Calculated properties

r2SCAN run on LaNi₂Ge [P6₃/mmc, hexagonal] finished: free-carrier plasma energy without interband screening = 4.67 eV, smallest principal Drude plasma energy ħω_p = 2.82 eV, lowest plasmon frequency = 13.06 eV, −ε1/ε2 at 633 nm = 0.21, solar-weighted absorptance of an optically thick sample = 43 %, daylight transmittance of a 10 nm film = 34 %
r2SCAN run on Sc₂AgSn [Fm3̄m, cubic] finished: ρ = 6.21 g/cm³
r2SCAN run on PbPdO₂ [Imma, orthorhombic] finished: ⟨V_Bader⟩(Pb) = 21.4 Å³, ⟨V_Bader⟩(Pd) = 16.4 Å³, ⟨V_Bader⟩(O) = 11.5 Å³
r2SCAN+rVV10 run on RbKAsH [Cm] finished: me* = 0.31 m_0
r2SCAN run on Ca₂Pd₃AuSb₄ [P4̄m2, tetragonal] finished: Ca-3d N(EF) per eV per Ca atom = 0.18, Pd-4d N(EF) per eV per Pd atom = 0.22, Au-5d N(EF) per eV per Au atom = 0.11, Sb-5s N(EF) per eV per Sb atom = 0.040, Sb-5p N(EF) per eV per Sb atom = 0.39
r2SCAN run on Nb2V3Mo2 [R-3m] finished: Nb-4d N(EF) per eV per Nb atom = 0.60, V-3d N(EF) per eV per V atom = 1.09, Mo-4d N(EF) per eV per Mo atom = 0.48
r2SCAN run on Y2Pd3Ag2 [C2/m] finished: Fermi-level density of states = 0.35 per eV per atom
r2SCAN+rVV10 run on Ba₃AlS₄Cl [Pnma, orthorhombic] finished: effective mass of holes in the b direction = 0.91 m_0, hole mass parallel to the c-axis = 1.6 m_0, a-axis hole mass mh,a = 5.7 m_0
r2SCAN run on Ba₂Al₂Ge₃ [C2/m, monoclinic] finished: elastic stiffness C11 = 97.4 GPa, elastic stiffness C12 = 19.6 GPa, elastic stiffness C13 = 23.9 GPa, elastic stiffness C22 = 78.5 GPa, elastic stiffness C23 = 34.0 GPa, elastic stiffness C33 = 79.6 GPa
r2SCAN+rVV10 shifted to the HSE06 gap run on BiRuO₅ [P1, triclinic] finished: calculated absorption threshold measured from the band-gap energy = 0.15 eV, absorption threshold for vertical transitions at α = 10 μm⁻¹ = 1.28 eV, maximum theoretical PV efficiency for a 0.5-micrometer-thick absorber (direct absorption only) = 27.9 %
r2SCAN run on SrCu₂Au₁₀ [Fmmm, orthorhombic] finished: DOS(EF) (with SOC) = 0.24 per eV per atom
r2SCAN+rVV10 run on Tl2CeNp2Se6 [C2/m] finished: number of 6d electrons per neptunium atom in filled states = 2.1, number of 5f electrons per neptunium atom in filled states = 4.1, DOS-weighted average of E − E_VBM over occupied Np 5f states = -0.68 eV, number of 4p electrons per selenium atom in filled states = 4.5, DOS-weighted average of E − E_VBM over occupied Se 4p states = -2.44 eV